PET-OMAD-S (machine-learned potential) run on W2Nb3C5 (R-3m) finished: atomic volume = 11 Å³/atom
r²SCAN+D3(BJ) run on NbPt2SSe5 (Cm) finished: atomic volume = 22 Å³/atom
DFT (r2SCAN) run on YbPt5 (P6/mmm), +2.4% [0001] uniaxial strain finished: atomic volume = 18 Å³/atom
DFT-PBEsol run on Sc4S3 (Cmmm), -3% isotropic strain within the (001) plane finished: atomic volume = 18 Å³/atom
DFT (LDA) run on C12H4F4Cl2O2 (P-1) finished: atomic volume = 11 Å³/atom
DFT (r2SCAN) run on Mg3Sn3Se4Te2 (C2/m) finished: atomic volume = 26 Å³/atom
Stillinger-Weber (force field) run on HgZn2S2Te (P3m1) finished: atomic volume = 24 Å³/atom
DFT-PBEsol run on V3CdN2 (P63/mmc) finished: atomic volume = 11 Å³/atom
DFT (r2SCAN) run on YbNi2Ge2 (I4/mmm) finished: atomic volume = 16 Å³/atom
hybrid DFT (HSE06) run on MnCo2B4 (Immm) (remark: doubtful) finished: atomic volume = 8 Å³/atom
DFT (r2SCAN) run on Si5Ge6C (Pm), at 3 GPa finished: atomic volume = 19 Å³/atom
MACE-MPA-0 (machine-learned potential) run on Cu2CoGaSe4 (I-42m) finished: atomic volume = 22 Å³/atom
PET-OMAD-S (machine-learned potential) run on SnSi6C2Ge5 (R3m), at 4.5 GPa finished: atomic volume = 18 Å³/atom
hybrid DFT (HSE06) run on CsAlAsH (P3m1), +1.6% isotropic strain within the (0001) plane finished: atomic volume = 25 Å³/atom
EAM (force field) run on Ti3Co2Cu2 (I4/mmm), at 12 GPa finished: atomic volume = 13 Å³/atom
HSE06+D3 run on HI3 (P21/m), at 3 GPa finished: atomic volume = 31 Å³/atom